Simulation summary

* bare Ni(100), etch step CH3Cl(g) → CH3 (on 2 Ni) + Cl (on 4 Ni) (CH3Cl breaking its C-Cl bond), 0.96 nm² cell: transition-state theory on r²SCAN+rVV10 (remark: not checked against measurements) log10 k_ads→TS (s⁻¹) at 25 °C, adsorbed state as reactant 7.4, log10 k_ads→TS (s⁻¹) at 250 °C, adsorbed state as reactant 10.1, log10 k_ads→TS (s⁻¹) at 600 °C, adsorbed state as reactant 11.6
* α-cristobalite SiO2(101) with 4.9 single silanols per nm², reaction O-InMe2* + tBuOH → O-InMe(OtBu)* + CH4 (co-reactant's ligand exchange; following O-H* + InMe3 → O-InMe2* + CH4; the grafted In is bonded to one O and one OH of the surface), 1.63 nm² cell: transition-state theory on HSE06-D3(BJ)//r²SCAN+rVV10 (remark: r2SCAN+rVV10 missed its lab check on barriers) log10 surface reaction rate constant (s⁻¹, from the adsorbed state, 100 °C) -3.8, log10 surface reaction rate constant (s⁻¹, from the adsorbed state, 200 °C) -0.2, log10 surface reaction rate constant (s⁻¹, from the adsorbed state, 300 °C) 2.2, log10 surface reaction rate constant (s⁻¹, from the adsorbed state, 400 °C) 3.9
* bare anatase TiO2(101), reaction SiCl4 → SiCl3* + Cl* (dissociative adsorption), 1.16 nm² supercell: transition-state theory on r²SCAN+rVV10 (remark: this method missed its lab check on barriers; a barrierless path may exist) log10 surface reaction rate constant (s⁻¹, from the adsorbed state, 400 °C) 10.0
* fluorinated hexagonal wurtzite (P6_3mc) ZnO(10-10) with 11.9 F/nm², ligand transfer F* + BI3 → I* + BFI2, which hands I to a top Zn atom (originally bonded to 4 F and 1 O), 1.34 nm² surface cell: transition-state theory on HSE06-D3(BJ)//r²SCAN+rVV10 (remark: r2SCAN+rVV10 missed its lab check on barriers; a higher saddle may lie on the way; the products lie above the transition state; the surface is metastable, as it has a lower form) log10 k_ads→TS (s⁻¹) at 150 °C, adsorbed state as reactant 10.5, log10 k_ads→TS (s⁻¹) at 250 °C, adsorbed state as reactant 10.9, log10 k_ads→TS (s⁻¹) at 350 °C, adsorbed state as reactant 11.3
* otherwise clean Si0.5Ge0.5(001)-2×1, strained to the lattice of Si (−2.0%), reaction GeH2* → GeH* + H* (decomposition of an adsorbed fragment; the group's H moves to a surface Si atom that is two bonds from its site) bridging the two atoms of one dimer (Si and Si), 2.36 nm² cell: transition-state theory on r²SCAN+rVV10 (remark: this method missed its lab check on barriers; one random arrangement of the alloy; the path was followed in a higher electronic state) base-10 logarithm of the barrier-crossing rate constant in s⁻¹ at 400 °C 7.8
* H-covered Si(001)-2×1 with rebonded SB steps, reaction SiH3(g) + H* → SiH4(g) (abstraction by a radical) at a surface Si atom that is rebonded to a step, 4.73 nm² surface cell: transition-state theory on HSE06-D3(BJ)//r²SCAN+rVV10 with a ωB97M-V cluster correction (remark: r2SCAN+rVV10 missed its lab check on barriers; a barrierless path may exist; the surface has already gained unpaired spins) log10 k_ads→TS (k in s⁻¹) at 400 °C 10.8, log10 k_ads→TS (k in s⁻¹) at 600 °C 11.8, log10 k_ads→TS (k in s⁻¹) at 800 °C 12.4
* unpassivated TiN(100) surface, reaction TiCl3* → TiCl2* + Cl* (further dissociation; following TiCl4 → TiCl3* + Cl*; the grafted Ti is bonded to one N of the surface), 1.16 nm² surface cell: transition-state theory on rev-vdW-DF2//r²SCAN+rVV10 (remark: not checked against measurements) base-10 logarithm of the barrier-crossing rate constant in s⁻¹ at 100 °C -2.1, base-10 logarithm of the barrier-crossing rate constant in s⁻¹ at 200 °C 1.0, base-10 logarithm of the barrier-crossing rate constant in s⁻¹ at 300 °C 3.1, base-10 logarithm of the barrier-crossing rate constant in s⁻¹ at 400 °C 4.5
* bare Cu2O(111), reaction ZnEt2 → ZnEt* + Et* (dissociative adsorption), 1.24 nm² cell: transition-state theory on r²SCAN+rVV10 (remark: this method missed its lab check on barriers; the reference surface relaxed to a lower form) log10 surface reaction rate constant (s⁻¹, from the adsorbed state, 100 °C) 7.0, log10 surface reaction rate constant (s⁻¹, from the adsorbed state, 200 °C) 8.4, log10 surface reaction rate constant (s⁻¹, from the adsorbed state, 300 °C) 9.3, log10 surface reaction rate constant (s⁻¹, from the adsorbed state, 400 °C) 10.0
* AlN(10-10), with one OH on each top Al and one H on each top N, etch step *Al + *OH + HF(g) + H2O(g) → *Al-F + H2O(g) + H2O(g) (HF turning OH into H2O, with H2O as the proton's relay), 0.93 nm² cell: transition-state theory on r²SCAN+rVV10 (remark: not checked against measurements; the products lie above the transition state; the surface is metastable, as it has a lower form) log10 of the elementary-step rate constant in s⁻¹ from the adsorbed state at T = 25 °C 7.5, log10 of the elementary-step rate constant in s⁻¹ from the adsorbed state at T = 250 °C 9.6, log10 of the elementary-step rate constant in s⁻¹ from the adsorbed state at T = 600 °C 10.7
* GaAs(110) surface terminated by one OH per top-layer Ga and one H per top-layer As, reaction O-H* + SiH3(NiPr2) → O-SiH3* + HNiPr2 (first ligand exchange), 1.35 nm² surface cell: transition-state theory on rev-vdW-DF2//r²SCAN+rVV10 (remark: r2SCAN+rVV10 missed its lab check on barriers) log10 k_ads→TS (k in s⁻¹) at 100 °C 4.9, log10 k_ads→TS (k in s⁻¹) at 200 °C 6.5, log10 k_ads→TS (k in s⁻¹) at 300 °C 7.5, log10 k_ads→TS (k in s⁻¹) at 400 °C 8.3
* β-Si3N4(0001) surface with 6.0 NH2/nm² and 6.0 NH/nm², reaction Ga-N-H* + BCl3 → Ga-N-BCl2* + HCl (next cycle's ligand exchange; following N-H* + GaMe3 → N-GaMe2* + CH4 and then N-GaMe2* + NH3 → N-GaMe(NH2)* + CH4 and then N-GaMe(NH2)* + NH3 → N-Ga(NH2)2* + CH4; the grafted Ga is bonded to one N and one NH2 of the surface), 1.50 nm² supercell: transition-state theory on rev-vdW-DF2//r²SCAN+rVV10 (remark: r2SCAN+rVV10 missed its lab check on barriers; the products lie above the transition state) log10 surface reaction rate constant (s⁻¹, from the adsorbed state, 100 °C) 1.8, log10 surface reaction rate constant (s⁻¹, from the adsorbed state, 200 °C) 4.2, log10 surface reaction rate constant (s⁻¹, from the adsorbed state, 300 °C) 5.8, log10 surface reaction rate constant (s⁻¹, from the adsorbed state, 400 °C) 6.9
* OH-terminated amorphous InGaZnO4 (6.9 OH nm⁻²), reaction O-H* + ZrCl4 → O-ZrCl3* + HCl (first ligand exchange), 1.16 nm² supercell: transition-state theory on r²SCAN+rVV10 (remark: this method missed its lab check on barriers; a higher saddle may lie on the way; one patch of a glass that a learned potential made; other bonds change too; the products lie above the transition state) log10 surface reaction rate constant (s⁻¹, from the adsorbed state, 100 °C) -3.2, log10 surface reaction rate constant (s⁻¹, from the adsorbed state, 200 °C) 0.3, log10 surface reaction rate constant (s⁻¹, from the adsorbed state, 300 °C) 2.6, log10 surface reaction rate constant (s⁻¹, from the adsorbed state, 400 °C) 4.2
* amorphous Ta2O5 surface with an OH density of 4.7 nm⁻², reaction O-H* + O-AlCl2* → (O)2AlCl* + HCl (later ligand exchange; following O-H* + AlCl3 → O-AlCl2* + HCl; the grafted Al is bonded to one O and two OH of the surface), 1.27 nm² surface cell: transition-state theory on RPBE//r²SCAN+rVV10 (remark: r2SCAN+rVV10 missed its lab check on barriers; one patch of a glass that a learned potential made; the products lie above the transition state) base-10 logarithm of the barrier-crossing rate constant in s⁻¹ at 100 °C 2.3, base-10 logarithm of the barrier-crossing rate constant in s⁻¹ at 200 °C 4.6, base-10 logarithm of the barrier-crossing rate constant in s⁻¹ at 300 °C 6.1, base-10 logarithm of the barrier-crossing rate constant in s⁻¹ at 400 °C 7.1
* hydroxylated monoclinic ZrO2(001), with 7.5 bridging OH per nm², reaction O-Zr(C5H5)(NMe2)2* + H2O → O-Zr(C5H5)(NMe2)(OH)* + HNMe2 (co-reactant's ligand exchange; following O-H* + ZrCp(NMe2)3 → O-Zr(C5H5)(NMe2)2* + HNMe2; the grafted Zr is bonded to two O and one OH of the surface), 1.07 nm² supercell: transition-state theory on r²SCAN+rVV10 (remark: this method missed its lab check on barriers; a higher saddle may lie on the way; the barrier may be largely the molecule's release from another site) log10 surface reaction rate constant (s⁻¹, from the adsorbed state, 400 °C) 6.6
* (001)-(2×1) surface of Ge, clean away from the reaction site, reaction Si2H5* → SiH(SiH3)* + H* (decomposition of an adsorbed fragment; the group's H moves to a surface Ge atom that is bonded to its site, and its Si atom bonds to a surface Ge atom that is bonded to its site) at neighbouring atoms of two dimers in one row (Ge-Si2H5 and Ge-H), 2.56 nm² surface cell: transition-state theory on RPBE//r²SCAN+rVV10 (remark: r2SCAN+rVV10 missed its lab check on barriers; a state with two lone dangling bonds may have a lower, spin-polarized form; this method's largest rise lies between other states) log10 k (s⁻¹) for barrier crossing from the initial state of the path, 300 °C 7.9, log10 k (s⁻¹) for barrier crossing from the initial state of the path, 400 °C 8.7, log10 k (s⁻¹) for barrier crossing from the initial state of the path, 500 °C 9.3
* β-Ga2O3(010), hydroxylated, terminal OH 5.8 nm⁻², bridging OH 5.8 nm⁻², reaction O-Sn(OMe)3* + H2O → O-Sn(OH)(OMe)2* + MeOH (co-reactant's ligand exchange; following O-H* + Sn(OMe)4 → O-Sn(OMe)3* + MeOH; the grafted Sn is bonded to two O and one OH of the surface), 1.37 nm² surface cell: transition-state theory on rev-vdW-DF2//r²SCAN+rVV10 (remark: r2SCAN+rVV10 missed its lab check on barriers) log10 k_ads→TS (k in s⁻¹) at 300 °C 4.2, log10 k_ads→TS (k in s⁻¹) at 400 °C 5.3
* Nb(110) whose terrace holds 0.8 F atoms per nm², etch step *NbF3 + *F → NbF4(g) (the Nb is an adatom, and takes F from the terrace), 1.23 nm² surface cell: transition-state theory on rev-vdW-DF2//r²SCAN+rVV10 (remark: not checked against measurements; a higher saddle may lie on the way; the products lie above the transition state) log10 of the first-order rate constant k (s⁻¹) for crossing the barrier at 25 °C 8.3, log10 of the first-order rate constant k (s⁻¹) for crossing the barrier at 250 °C 10.4, log10 of the first-order rate constant k (s⁻¹) for crossing the barrier at 600 °C 11.5
* clean Si(001)-2×1, strained by −1.5% in its plane, reaction Bi (adatom) + Si (top layer) → Bi (top layer) + Si (adatom) (an adatom's exchange into the top layer), 2.29 nm² cell: transition-state theory on r²SCAN+rVV10 (remark: not checked against measurements; a structure isn't fully relaxed; its electronic state is in doubt; may be too high, as neighbouring dimers tilt alike at a saddle) base-10 logarithm of the barrier-crossing rate constant in s⁻¹ at 400 °C 2.8, base-10 logarithm of the barrier-crossing rate constant in s⁻¹ at 600 °C 5.2, base-10 logarithm of the barrier-crossing rate constant in s⁻¹ at 800 °C 6.7, base-10 logarithm of the barrier-crossing rate constant in s⁻¹ at 1000 °C 7.7
* (0001) surface of GaN with an F : top-Ga ratio of 3 : 4, ligand transfer F* + SiHCl(CH3)2 → Cl* + SiHF(CH3)2, which hands Cl to a top Ga atom (originally bonded to 3 N and 3 F), 1.40 nm² surface cell: transition-state theory on rev-vdW-DF2//r²SCAN+rVV10 (remark: r2SCAN+rVV10 missed its lab check on barriers; a barrierless path may exist; a higher saddle may lie on the way; the polar slab has an unscreened field; the products lie above the transition state) log10 k_ads→TS (s⁻¹) at 150 °C, adsorbed state as reactant 6.1, log10 k_ads→TS (s⁻¹) at 250 °C, adsorbed state as reactant 7.2, log10 k_ads→TS (s⁻¹) at 350 °C, adsorbed state as reactant 8.0
* hydroxylated monoclinic HfO2(-111) with 2.3×10¹⁴ cm⁻² terminal and 2.3×10¹⁴ cm⁻² bridging OH groups, reaction O-H* + W(NtBu)2(NMe2)2 → O-W(NtBu)2(NMe2)* + HNMe2 (first ligand exchange), 1.31 nm² surface cell: transition-state theory on r²SCAN+rVV10 (remark: this method missed its lab check on barriers; a lower path may exist; the products lie above the transition state) log10 k_ads→TS (k in s⁻¹) at 100 °C 11.3, log10 k_ads→TS (k in s⁻¹) at 200 °C 11.6, log10 k_ads→TS (k in s⁻¹) at 300 °C 11.8, log10 k_ads→TS (k in s⁻¹) at 400 °C 11.9
* hydroxylated rutile SnO2(110) at terminal and bridging OH coverages of 4.7 and 4.7 per nm², reaction OH* + phenol → OPh* + H2O (surface group's replacement), 1.29 nm² surface cell: transition-state theory on r²SCAN+rVV10 (remark: not checked against measurements; sensitive to the slab's thickness) log10 k_ads→TS (k in s⁻¹) at 100 °C -2.6, log10 k_ads→TS (k in s⁻¹) at 200 °C 0.7, log10 k_ads→TS (k in s⁻¹) at 300 °C 2.8, log10 k_ads→TS (k in s⁻¹) at 400 °C 4.3
* fluorinated (0001)-oriented alpha-phase Al2O3, fluorine areal density 10.2×10¹⁴ cm⁻², ligand transfer F* + AlH(CH3)2 → H* + AlF(CH3)2, which hands H to a top Al atom (originally bonded to 2 O and 2 F), 1.37 nm² surface cell: transition-state theory on rev-vdW-DF2//r²SCAN+rVV10 (remark: r2SCAN+rVV10 missed its lab check on barriers; a higher saddle may lie on the way; a lower path may exist; the products lie above the transition state; the saddle may be that of another motion; the starting site has a lower form) log10 k_ads→TS (s⁻¹) at 150 °C, adsorbed state as reactant 9.7, log10 k_ads→TS (s⁻¹) at 250 °C, adsorbed state as reactant 10.2, log10 k_ads→TS (s⁻¹) at 350 °C, adsorbed state as reactant 10.5
* InF3(01-12), ligand transfer F* + AlCl(CH3)2 → Cl* + AlF(CH3)2, which hands Cl to a top In atom (originally bonded to 6 F; already with 1 Cl in place of as many F), 1.17 nm² cell: transition-state theory on HSE06-D3(BJ)//r²SCAN+rVV10 (remark: r2SCAN+rVV10 missed its lab check on barriers; a barrierless path may exist; a higher saddle may lie on the way; a lower path may exist; other bonds change too; the barrier may be largely the molecule's release from another site; the products lie above the transition state) log10 k_ads→TS (s⁻¹) at 150 °C, adsorbed state as reactant -3.7, log10 k_ads→TS (s⁻¹) at 250 °C, adsorbed state as reactant -0.6, log10 k_ads→TS (s⁻¹) at 350 °C, adsorbed state as reactant 1.5
* RuAl(110) bearing 1.0 F per nm² on the terrace, etch step *RuF2 + *F → RuF3(g) (the Ru is an adatom, and takes F from the terrace), 1.00 nm² surface cell: transition-state theory on rev-vdW-DF2//r²SCAN+rVV10 (remark: not checked against measurements; a higher saddle may lie on the way; its electronic state is in doubt; r2SCAN+rVV10's magnetism here may be an artefact; the products lie above the transition state) log10 of the first-order rate constant k (s⁻¹) for crossing the barrier at 25 °C -2.5, log10 of the first-order rate constant k (s⁻¹) for crossing the barrier at 250 °C 4.0, log10 of the first-order rate constant k (s⁻¹) for crossing the barrier at 600 °C 7.5